Calculated properties

AgBiI4 (Imma, no. 74), +4.5% shear strain between [100] and [001] by DFT-r2SCAN (remark: doubtful) → me* 0.40 m₀
ScAlO3 (R32) by DFT-PBE → me* 1.87 m₀
HgZn5Te6 (Cm, no. 8), -3% biaxial strain in the (100) plane by DFT (LDA) → me* 0.07 m₀
Pb3S2Se (P31m, no. 157) by DFT (LDA) → me* 0.24 m₀
PbHfO3 (I4/m, no. 87) by PBEsol+U → me* 0.39 m₀
PbZn5S6 (P3m1, no. 156) by DFT-PBE → me* 0.80 m₀
hexagonal CdSe by DFT-r2SCAN → me* 0.10 m₀; vs experiment: electron mass 0.13 m_e (mean value)
TiSi3O8 (R3m, no. 160), -1.5% uniaxial strain along [1-100] by DFT-PBEsol (remark: doubtful) → me* 5.36 m₀
Ba2TiSnO6 (P4/mmm, no. 123) by LAK → me* 0.40 m₀
ordered Sc0.5In0.5N (C2/m, no. 12), +3% biaxial strain in the (001) plane, other dimensions held by DFT-PBEsol → me* 0.14 m₀
InGaAl2N4 (Cm, no. 8), +2% biaxial strain in the (001) plane, other dimensions held by DFT-PBE → me* 0.16 m₀
Na2Ba2H3F3 (P-4m2, no. 115), at 12 GPa by mBJ → me* 0.99 m₀
cinnabar (HgS) (P3221) by DFT-r2SCAN → me* 0.56 m₀; vs experiment: HgS (sphalerite, F-43m): electron mass 0.045 m_e
double perovskite Cs2CuBiCl6, at 2 GPa by DFT-PBEsol → me* 0.38 m₀
Al4TeSe2S (P3m1), on the lattice of Ga4TeSe2S by PBE+D3(BJ) → me* 0.42 m₀
SrCaBr4 (P4/nmm) by r2SCAN+D3(BJ) → me* 0.37 m₀
spinel Si3N4 by GFN1-xTB (tight binding) → me* 1.06 m₀; vs experiment: Si3N4 (amorphous): electron mass 0.5 m_e (film, approximate value)
CdZnAl4O8 (Cm, no. 8) by PBE+D3(BJ) → me* 0.35 m₀
ScBi2GaO6 (R3, no. 146) by DFT-PBEsol → me* 0.61 m₀
WMoS3Se (P3m1) by DFT (LDA) → me* 0.51 m₀
ordered Ge1.5Sn1.5N4 (P-6, no. 174) by GLLB-SC → me* 0.17 m₀
GaInO3 (P63/mmc, no. 194), on the lattice of ScInO3 by DFT-r2SCAN → me* 0.18 m₀
Sr2SnTiO6 (P4/mmm, no. 123) by DFT-PBE (remark: doubtful) → me* 0.68 m₀
Y2GeSiO7 (Cm, no. 8) by RPBE → me* 0.50 m₀